First-principles data

Formula, Symmetry, System, Functional, Remark, Result
a-Ga-Zn-O (cation ratio Ga:Zn = 2:1), -, "Ga atom (with a share of the trapped electrons; neighbours O at 1.91, 1.95 and 2.05 Å; nearest metal Zn at 2.39 Å; 2.9 Å from the defect) at interstitial H (charge -1; as a hydroxyl; nearest metals Ga at 2.4 Å, Ga at 2.6 Å, Ga at 2.9 Å, Zn at 3.0 Å and Ga at 3.1 Å)", r²SCAN, such values missed their lab check; a learned potential made the glass; metals trap two of the electrons, C_Q (e²qQ/h) of ⁷¹Ga -28.5 MHz; quadrupolar asymmetry 0.75
bixbyite In2O3, Ia-3, "Er on In's site, C2-symmetric In site, charge +2, no free-carrier scattering, 1e20 defects/cm³", r2SCAN + T-matrix and Boltzmann transport, this method missed its lab check on dopants that give free carriers; the defect's scattering is probably a little low, kL (T = 200 K) 16.6 W/m·K; kL (T = 400 K) 8.25 W/m·K; kL (T = 600 K) 5.73 W/m·K